First-principles data

Calculations on Ga7P2Bi2Sb3 in No. 160 with PBEsol yield a volume per atom of 26.9 A^3/atom.

With MACE-MPA-0 (machine-learned potential), we obtain for CoSi in Immm a volume per atom of 11.3 A^3/atom.

Calculations on CuPt-ordered Ga0.5Al0.5As ((0001) in-plane biaxial strain of +0.75%) with GFN1-xTB (tight binding) yield a strain energy Es of 0.957 meV atom⁻¹ and an avg. in-plane stress (+ = tension) of 0.889 GPa.

Calculations on AlGa7N5As3 in No. 156 with HSE06 yield a computed band gap of 0.00 eV.